First-principles data

crystal	functional	result
NV⁻ in diamond with back Si at (+0.5, +0.5, 0)% strain, 0.5% ¹³C and 10% ²⁹Si	our DFT code (PBE, 216 sites) and PyCCE	C-13 Fermi contact constant AFC at C1 126 MHz; number of nuclear quantum memories per colour centre 0.269; inhomogeneous dephasing time T2* 3.83 µs; spin coherence time T2 1.95 ms
negatively charged NV center in cubic SiC strained by (+1%, +1%, 0%) with ¹³C and ²⁹Si abundances of 2.4% and 1.05%	VASP (PBE) and PyCCE	C-13 Fermi contact constant AFC at C1 38.2 MHz; number of nuclear quantum memories per colour centre 0.376; inhomogeneous dephasing time T2* 2.73 µs